Simulation summary

[MACE-MPA-0 (machine-learned potential)] Cu3Ni3Cd2 (space group Pmmm): bulk modulus B0 = 126 GPa
[DFT-PBEsol] Pt1 Si2 Ti1 (space group No. 47): bulk modulus B0 = 177 GPa
[DFT-PBEsol] TiCo4Ge3 (space group I4/mmm): bulk modulus B0 = 182 GPa
[PET-MAD-S 1.6 (machine-learned potential)] Al4 As6 B1 Ga1 (space group No. 156): bulk modulus B0 = 73 GPa
[MACE-MPA-0 (machine-learned potential)] C5 Mo1 Si4 (space group No. 160): bulk modulus B0 = 198 GPa
[SevenNet-0 (machine-learned potential)] Ge11 Si1 (space group No. 21): bulk modulus B0 = 48 GPa
[PET-MAD-S 1.6 (machine-learned potential)] Cd5 Se6 Te2 Zn3 (space group No. 160): bulk modulus B0 = 48 GPa
[PET-OMat-S (machine-learned potential)] In1 Mg5 Ru4 (space group No. 123): bulk modulus B0 = 71 GPa
[DFT-r2SCAN] Al1 Ti1 Zn1 (space group No. 194): bulk modulus B0 = 119 GPa
[MACE-MPA-0 (machine-learned potential)] Ag4 Au4 Si1 (space group No. 139) (remark: doubtful: it relaxed to a cell whose proportions differ from the given one's by over 8%): bulk modulus B0 = 102 GPa
[DFT-r2SCAN] CuPt-ordered In2PAs: bulk modulus B0 = 63 GPa
[DFT-r2SCAN] C3 Ga5 N1 (space group No. 186): bulk modulus B0 = 154 GPa
[DFT-r2SCAN] CaPtPdGe2 (space group I-4m2): bulk modulus B0 = 101 GPa
[PET-OMAD-S (machine-learned potential)] Cu2 Pb1 S2 Se1 (space group No. 9): bulk modulus B0 = 62 GPa
[DFT-r2SCAN] V4C2SnPb (space group P-6m2): bulk modulus B0 = 144 GPa
[MACE-MPA-0 (machine-learned potential)] Ba1 Pd1 Zn3 (space group No. 221): bulk modulus B0 = 49 GPa